DFT results

r²SCAN+rVV10 gives MgMo2Se7 (P21) a density of 5.47 g/cm3, an E_hull (compound itself excluded from the hull) of 56 meV atom⁻¹ and a cohesion energy of 3.97 eV/atom.

DFT-r2SCAN predicts that aluminum orthoborate (#15) has a formation energy of -2.90 eV/atom.

DFT-r2SCAN gives the (110) surface of La2Be2GeSi (Imm2) an E_vac − EF of 3.20 eV.

DFT-r2SCAN gives Mn₂Ni₃Ga intermetallic (#164) a formation energy of -0.34 eV/atom.

DFT-r2SCAN gives antiperovskite Er₃InC (remark: 4f moments left out) a net spin moment of 0.00 μB per atom.

DFT-r2SCAN gives V₃Mn₅NiGa₃ intermetallic (#119) a bulk modulus of 108 GPa.

PET-OMat, harmonic, on a structure that the potential relaxed and DFT didn't predicts that Hf3O5 (P21) has a lowest Γ-point optical phonon frequency from a machine-learned potential (negative if imaginary) of 25 cm^-1, a MLIP highest zone-center phonon frequency without the non-analytical correction of 749 cm^-1, a lowest vibrational wavenumber among modes that double the unit cell (machine-learned force field, negative when imaginary) of 12 cm^-1, a largest imaginary phonon frequency from a machine-learning potential (given as negative, 0 if none) of 0 cm^-1, a maximum phonon frequency (machine-learning potential) of 776 cm^-1 and a ⟨ωph⟩ (ML potential) of 336 cm^-1.

r²SCAN+rVV10 predicts that the tin ruthenium selenide SnRu₂Se₄ (#4) has a computed band gap of 0.00 eV.

DFT-r2SCAN gives Ba2Sm2Fe4O11 (P4/mmm) a formation energy of -2.55 eV/atom.

r²SCAN+U predicts that the strontium yttrium nickel oxide SrY₂NiO₅ (#62) has a net spin moment of 0.00 μB per atom.

DFT-r2SCAN predicts that the (10-1) face of PbSn₂ intermetallic (#12) has an E_vac − EF of 4.14 eV.

DFT-r2SCAN gives Sr₂Ni₂CoFeN₄ (#2) a net spin moment of 0.00 μB per atom.